{"formula": "cubic Ni4SnSiO8", "sg": "F-43m", "xc": "PBEsol+DMFT", "computed band-gap energy [eV]": 3.62}
{"formula": "monoclinic Na2Ga2OSe3", "sg": "C2", "xc": "GLLB-SC", "computed band-gap energy [eV]": 3.49}
{"formula": "hexagonal Co3N", "sg": "P-6m2", "xc": "r2SCAN", "remark": "without LO-TO splitting", "maximum zone-center phonon frequency (no LO-TO splitting) [1/cm]": 555}
{"formula": "trigonal AgLi2LaP2", "sg": "P-3m1", "case": "in the unit cell of NaLi2LaP2", "xc": "SCAN0", "computed min. direct gap [eV]": 1.851}
{"formula": "KCa2InCl6", "sg": "R3", "case": "on the lattice of KCa2InBr6", "xc": "TASK", "computed band-gap energy [eV]": 6.09}
{"formula": "trigonal Pt3Ag2", "sg": "P-3m1", "xc": "r2SCAN+SOC", "volume per atom [Å^3/atom]": 15.9}
{"formula": "BaIr2Pd", "sg": "R3m", "xc": "PBEsol", "elastic tensor component C13 [GPa]": 39.37, "elastic tensor component C33 [GPa]": 116.2, "elastic tensor component C44 [GPa]": 13.66, "Poisson's ratio (Voigt–Reuss–Hill average)": 0.324}
{"formula": "TiIrAgCu", "sg": "F-43m", "case": "on the lattice of TiIrPdCu", "xc": "HSE06", "density of states within about 0.2 eV of the Fermi energy [states/eV per atom]": 0.502, "mean magnitude of the group velocity on the Fermi surface [10⁵ m/s]": 5.285}